First-principles data

- 2H-aluminum nitride, Ir replacing Al (Ir_Al), charge +1, spin 1/2, about C1 symmetry, nucleus: Ir with 4 N at 1.97 to 2.06 Å, part of the defect and with the most spin: DFT-HSE06 (remark: transition-metal guests' couplings missed their lab check; much of the isotropic part may be the PAW potential's error; the PAW potential made test molecules' isotropic parts too large; the orbital term is left out, and may be large; the isotropic part lacks core polarization; in a test radical the isotropic part was over 25% off the all-electron value) ¹⁹³Ir isotropic hyperfine coupling constant A_iso -59.4 MHz